Within r²SCAN+rVV10, Bi5Ga2Ba5 in C2/m is found to have a plasma frequency of 1.48 eV, an rms band velocity at the Fermi level of 2.54 ×10⁵ m/s, a λ × ρ0 of 61.2 ×10⁻¹⁶ Ω m², a lowest Drude plasma frequency of 1.20 eV, a maximum plasma frequency of 1.79 eV and a resistivity × MFP along the best axis of 41.3 ×10⁻¹⁶ Ω m².

In7Pt2Sc in I4/mmm was studied in DFT (r2SCAN), where its reflectance (λ = 450 nm) equals 65 %, its reflectance (λ = 550 nm) equals 63 %, its reflectance (λ = 633 nm) equals 59 % and its reflectance (λ = 650 nm) equals 59 %.